First-principles data

| Formula | Case | Functional | Remark | Core-level Ga 2p binding-energy shift (relative to its element's mean in the defect-free film, mean over 4 sites where that is Ga) [eV] | Core-level Ga 2p binding-energy shift (relative to its element's mean in the defect-free film, lowest of 4 sites where that is Ga) [eV] | Core-level Ga 2p binding-energy shift (relative to its element's mean in the defect-free film, highest of 4 sites where that is Ga) [eV] |
|---|---|---|---|---|---|---|
| amorphous InGaZnO4 (cooled at 270 K/ps) | metal with a share of the trapped electrons at an O vacancy holding one H (charge -1; with two electrons trapped on metals) | LAK ΔSCF on r2SCAN geometries | not checked against measurements; a learned potential made the glass; without the cell's charged background, about 0.2 eV higher per unit of positive charge; most sites may ionize in a larger cell; some sites include a lasting rearrangement of the glass; most sites are probably less stable than at charge +1 | -0.78 | -0.96 | -0.68 |